We ran rSCAN on NbTaK2O6 in Fm-3m, #225 and found that its calculated band gap is 2.16 eV. In the lab, KTa0.5Nb0.5O3 (alloy) shows a band gap of 3.6 eV. We ran GGA-PBEsol on Hf3N2 in R3m (+1.6% biaxial strain in the (10-10) plane) and found that its calculated band gap is 0.00 eV. When VTi2HfO8 in Pm, #6 (+2.4% uniaxial strain along [100], other dimensions held) is calculated with HSEsol (remark: doubtful: the k-points may have missed a band edge, or a crossing of bands), the calculated band gap is 2.80 eV. We ran LDA on Cu2LaSi2 in I4/mmm, #139 (+4.5% uniaxial strain along [110], other dimensions held) and found that its calculated band gap is 0.00 eV. When unstrained Cu2LaSi2 (ThCr2Si2 type, I4/mmm) is measured, the band gap is 0 eV (a metal, no gap). When PtCoF4 in Cmmm, #65 is calculated with LAK (remark: doubtful: the run may have ended in a false, metastable or unconverged electronic or spin state), the calculated band gap is 0.00 eV. When gallium monosulfide (GaS) in P63mc, #186 is calculated with HSE06@PBE, the calculated band gap is 2.24 eV. Measurements on GaS (P63/mmc) find a band gap of 2.5 eV. When SnCe3O8 in C2/m, #12 is calculated with LDA, the calculated band gap is 1.69 eV. We ran r2SCAN+rVV10 on Nb2VZr2N5 in R3m, #160 and found that its calculated band gap is 0.00 eV. When ordered Sn0.75Si0.25S2 in P-3m1, #164 is calculated with HSE, the calculated band gap is 1.78 eV. When InGaPSb in Pm (-0.75% uniaxial strain along [100]) is calculated with PBE+D3(BJ), the calculated band gap is 0.00 eV. When W3MoS6Te2 in Pm (+1.5% biaxial strain in the (001) plane, other dimensions held) is calculated with PBE+D3(BJ), the calculated band gap is 0.52 eV. We ran HSE06+D3(BJ) on InKTe2 in I4/mcm, #140 and found that its calculated band gap is 1.78 eV. When H2MnO2 in C2/m, #12 (+2% uniaxial strain along [100]) is calculated with LAK, the calculated band gap is 1.68 eV. We ran WC+SOC on an isolated sheet of ordered PbS0.5Se0.5 (-1.5% biaxial strain in its plane) and found that its calculated band gap is 0.89 eV. When carborundum (SiC) in P-6m2, #187 (+3.6% biaxial strain in the (0001) plane, other dimensions held) is calculated with HSE06@PBE, the calculated band gap is 2.02 eV. Experiment gives unstrained SiC (α, P63mc) a band gap of 3.0 eV (300 K). When Zn4CuRe3 in Im-3m, #229 (on the lattice of Mn3CuZn4) is calculated with GGA-PBE, the calculated band gap is 0.00 eV.